Simulation summary

| Formula | Symmetry | System | Method | Remark | Result |
|---|---|---|---|---|---|
| Sr3V2O8 | C2 | (100) face, 13.1 Å thick layer | DFT-PBEsol | - | specific surface energy 0.70 J/m² |
| MgZnMo2N4 | P-3m1 | neutral N vacancy (next to 3 Mg and 3 Mo), 32-atom cell | DFT-r2SCAN | - | average nearest-neighbor outward relaxation at the defect site 0.026 Å; maximum host-atom displacement Δr_max 0.038 Å |
| MgPd3P | - | (010) film, thickness: approx. 8 Å, indexing: ordered cell, substitution: Hg for outermost Mg | OFR2 | - | mean density of states in a window of roughly ±0.2 eV centred on EF 0.569 states/eV per atom |
| YSi2 | - | (10-11) film, about 8 Å thick | N12 | - | calculated band gap Eg 0.00 eV |
| CsKIn3 | I4/mmm | - | PET-OMat-S (machine-learned potential) | - | formation energy from the elements -0.13 eV per atom |
| La3AgN | Cmcm | neutral N self-interstitial (N_{i}), 30 atoms per supercell, pure elements as reference | DFT-PBEsol | - | formation enthalpy -1.88 eV |
| La2AgSn2 | P4/mbm | (100) surface, 15.2 Å film | rMS-RPBEl | doubtful: it includes the strain energy of another functional's geometry | specific surface energy 0.87 J/m² |
| NbNi14Zn | P4/mmm | - | r²SCAN+rVV10 | - | mean density of states in a window of roughly ±0.4 eV centred on EF 0.962 states/eV per atom; DOS spin polarization near EF -66.34 %; largest local spin magnetic moment μ_spin 0.982 μB |
| Ag2HgSnTe4 | I-42m | neutral Te-on-Ag antisite, 32-atom cell | DFT-HSE06 | - | calculated HOMO-LUMO energy gap ΔEHL 0.000 eV |
| ScPtIn2 | I4/mmm | (100) face, 9.0 Å thick layer | DFT-r2SCAN | - | E_vac − EF 4.09 eV |
| TmZnSn2 | P4/nmm | - | DFT-PBEsol | - | volume per atom 22.3 A^3/atom |
| LaPd2Ga | R-3m | (11-20) surface, 4.4 Å film | TM | - | E_vac − EF 3.81 eV |